First-principles data

At the DFT-r2SCAN level, Fe5B12N12Se2S3 (P1) shows a largest atomic magnetic moment of 3.03 μB, a saturation magnetization of 0.00 T and a lowest energy among non-FM spin configurations, referenced to FM of -274.9 meV per magnetic atom.
At the DFT-r2SCAN level, NiFe3N (Pm-3m, No. 221) shows a compression modulus of 205 GPa.
According to DFT-r2SCAN, Ru3CaSr5H18 (I-4m2, No. 119) has a calculated Eg of 2.58 eV.
At the DFT-r2SCAN level, Sn4Ca (R-3m, No. 166) shows a volume per atom of 32.5 Å3/atom.
At the DFT-r2SCAN level, AlSr2SbO5 (P2_1, No. 4) shows a volume per atom of 15.1 Å3/atom.
According to DFT-r2SCAN, InPd9Ni2Se2 (P4/mmm, No. 123) has a volume per atom of 15.8 Å3/atom.
At the DFT-HSE06 level, Be7Si2O11 (Pna2_1, No. 33) shows a calculated Eg of 8.29 eV.
At the DFT-HSE06 level, GaZnAsS (R3m, No. 160) shows a calculated Eg of 1.84 eV.
According to DFT-r2SCAN, HfCuO3 (P6_3/mmc, No. 194) has a mass per unit volume of 7.41 g/cm3, an energy above the lowest-energy combination of other phases of 319 meV/atom, an atomisation energy per atom of 6.03 eV atom⁻¹ and a DOS at the Fermi level of 0.32 per eV per atom.
At the DFT-r2SCAN level, Zn3N2 (R-3m, No. 166) shows a volume per atom of 12.9 Å3/atom.
At the DFT-r2SCAN level, Sc6Ni12Cu6Ga14Ge (R3) shows a volume per atom of 13.7 Å3/atom.
According to r²SCAN+rVV10, Sn2Cu3O5 (C2/m, No. 12) has a formation energy per atom of -1.18 eV atom⁻¹.
At the r²SCAN+rVV10 level, Al2FeNiS5 (P6_3mc, No. 186) shows a volume per atom of 18.3 Å3/atom.
According to DFT-r2SCAN, Ir2Sc2B (Pmmm, No. 47) has a formation energy per atom of -0.89 eV atom⁻¹.
At the DFT-r2SCAN level, Tc2Ti2Li2O9 (P-3c1, No. 165) shows a total magnetic moment per atom of 0.00 Bohr magnetons per atom.
According to DFT-r2SCAN, RhNbTa14 (Cmmm, No. 65) has a formation energy per atom of -0.09 eV atom⁻¹.
According to r²SCAN+U, InMnYO5 (Pnma, No. 62) has a largest atomic magnetic moment of 2.64 μB, a saturation magnetization of 0.00 T and a lowest energy among non-FM spin configurations, referenced to FM of -3 meV per magnetic atom.
At the r²SCAN+U, by a search for non-collinear orders level, Li2MnNb2O5 (R3m) shows a total magnetization from a noncollinear calculation of 0.00 μB per formula unit.
According to DFT-r2SCAN, SrPdSc2O6 (P63/mcm) has a total magnetic moment per atom of 0.00 Bohr magnetons per atom.
At the DFT-r2SCAN level, Sr2Zn2TiN4 (Ccce) shows a formation energy per atom of -0.87 eV atom⁻¹.
According to DFT-r2SCAN, Ba2CuTe3 (Cmcm) has a volume per atom of 37.4 Å3/atom.
According to DFT-r2SCAN, MnFe4N5 (I4/m) has a volume per atom of 9.1 Å3/atom.
At the DFT-r2SCAN level, GaInMn6Zr2Hf2 (P-3m1, No. 164) shows a mass per unit volume of 8.34 g/cm3, an atomisation energy per atom of 4.31 eV atom⁻¹ and a DOS at the Fermi level of 0.782 per eV per atom.
According to DFT-r2SCAN, AlGa2FeN4 (P2_1, No. 4) has a formation energy per atom of -0.72 eV atom⁻¹.
At the DFT-r2SCAN level, AgTaO3 (R-3c) shows a mass per unit volume of 9.23 g/cm3, an energy above the lowest-energy combination of other phases of -1 meV/atom and an atomisation energy per atom of 6.10 eV atom⁻¹. Experiment gives AgTaO3 (perovskite type) a density of 9.244 g/cm³ (X-ray cell volume).
According to r²SCAN+rVV10, Bi2S5 (I4, No. 79) has a total magnetic moment per atom of 0.00 Bohr magnetons per atom.
According to DFT-r2SCAN, Pt3IrPr2 (R-3m, No. 166) has a volume per atom of 19.4 Å3/atom.
At the DFT-r2SCAN level, GaAuSrSe3 (C2/m, No. 12) shows a volume per atom of 26.4 Å3/atom.
According to DFT-r2SCAN, PtAlNbO6 (Pnc2) has a mass per unit volume of 7.33 g/cm3, an energy above the lowest-energy combination of other phases of 66 meV/atom and an atomisation energy per atom of 5.84 eV atom⁻¹.
According to r²SCAN+U, the (100) surface plane of MoFeF6 (Pmn2_1, No. 31) has an E_surf of 0.71 J/m².
According to DFT-r2SCAN, Ga2SiO3 (Pnma, No. 62) has a total magnetic moment per atom of 0.00 Bohr magnetons per atom.
At the DFT-r2SCAN level, Ca2La2O5 (Cmcm) shows a total magnetic moment per atom of 0.00 Bohr magnetons per atom.